Computed values

S3Se3Sn2Ta (#156) was studied in r2SCAN meta-GGA (remark: doubtful: it includes the strain energy of another functional's geometry), where its formation energy from the elements equals -0.6 eV/atom. Within PBE+D3(BJ), Cd8S4Te3Se (P3m1) (remark: doubtful: it includes the strain energy of another functional's geometry) is found to have a formation energy from the elements of -0.5 eV/atom. Within DFT-LDA, HfZrTiN3 (hafnium zirconium titanium nitride) (#156) (remark: doubtful: it includes the strain energy of another functional's geometry) is found to have a formation energy from the elements of -2.2 eV/atom. Within DFT (PBEsol), the Mn-Fe-Ni compound MnFe2Ni9 (#65) is found to have a formation energy from the elements of -0.1 eV/atom. AuCrO2 (C2/m) was studied in revTPSS (remark: doubtful: it includes the strain energy of another functional's geometry), where its formation energy from the elements equals -1.2 eV/atom. HfSe3TeTi (#11) was studied in rev-vdW-DF2, where its formation energy from the elements equals -1.1 eV/atom. AlNbO4 (P21/c) was studied in DFT (PBE) (remark: doubtful: it includes the strain energy of another functional's geometry), where its formation energy from the elements equals -2.5 eV/atom. Ru2WVO8 (ruthenium tungsten vanadium oxide) (#65) was studied in optB88-vdW (remark: doubtful: it includes the strain energy of another functional's geometry), where its formation energy from the elements equals -1.9 eV/atom. Within PET-MAD-S 1.6 (machine-learned potential), Al2B4N5P (#8) (remark: doubtful: it includes the strain energy of another functional's geometry) is found to have a formation energy from the elements of -0.7 eV/atom. La2ScTiO6 (lanthanum scandium titanium oxide) (#225) was studied in MACE-MPA-0 (machine-learned potential), where its formation energy from the elements equals -3.4 eV/atom. Within MACE-MPA-0 (machine-learned potential), MnSe2Te4Zn5 (#8) is found to have a formation energy from the elements of -0.5 eV/atom. FeTaSe4 (iron tantalum selenide) (#187) (FM) was studied in vdW-DF-cx (remark: doubtful: it includes the strain energy of another functional's geometry), where its formation energy from the elements equals -0.5 eV/atom.